compound & symmetry & system & method & result \\
\hline
Si2CN4 & Aea2 & Bi on C's site & r2SCAN & Bader charge of the Bi atom in charge state -1 1.36 e; Bader charge of the Bi atom in charge state -2 0.94 e; Bader charge of the Bi atom in charge state -3 1.14 e \\
γ-InSe & - & substitutional bismuth on the selenium site, 3a site, CN = 3 (In), d$_{avg}$ = 2.65 Å & r2SCAN+rVV10 & Bader charge of the Bi atom in charge state 0 -0.13 e; Bader charge of the Bi atom in charge state -1 -0.17 e \\
clean (110) face of AlAs & - & reaction Bi (adatom) + As (top layer) → Bi (top layer) + As (adatom) (incorporation of an adatom), 1.36 nm² surface cell & r2SCAN+rVV10 & net Bader charge of the Bi adatom -0.16 e; Bader charge of the Bi atom in the top layer -0.31 e \\